| crystal | space group | system | functional | remark | result |
|---|---|---|---|---|---|
| Co₂In₂Ge | P3̄m1 | - | HSE | - | atomic volume 15.7 A^3/atom |
| NiAlGe | F4̄3m | uniaxial strain ε = +1.6% along [110] | SevenNet-l3i5 (machine-learned potential) | - | strain energy E_s 1.022 meV atom⁻¹; tension-positive uniaxial stress 1.417 GPa |
| NbRh₅ | Cmmm | under biaxial strain of +1.2% in the (001) plane | r²SCAN | - | longest Nb–neighbour distance in the first coordination sphere 2.735 Å; out-of-plane strain normal to (001) -1.113 % |
| YAgSSe | Cmm2 | - | PET-OMat-S (machine-learned potential) | without LO-TO splitting | maximum zone-center phonon frequency (no LO-TO splitting) 284 cm⁻¹ |
| Sr₂HfZrO₆ | I4/m | - | GGA-PBEsol | - | electron effective mass m* 0.67 mₑ |
| LaZnAl | Ima2 | - | rev-vdW-DF2 | doubtful: it includes the strain energy of another functional's geometry | heat of formation -0.45 eV per atom |
| Ba₄PoTe₃ | Pm3̄m | (001)-plane biaxial strain: +2.4%, cell clamped out of plane | r²SCAN | without LO-TO splitting | maximum zone-center phonon frequency (no LO-TO splitting) 96 cm⁻¹ |
| ScAl₃C₃ | P6₃/mmc | - | PET-MAD-S 1.6 (machine-learned potential) | - | heat of formation -0.53 eV per atom |